{"compound": "Y-Rh-Zn compound Y2RhZn6", "space_group": "P-3m1, no. 164", "method": "r²SCAN", "width of hyperbolic range [eV]": 0.00, "mean interband ε2 from 800 to 2500 nm": 42}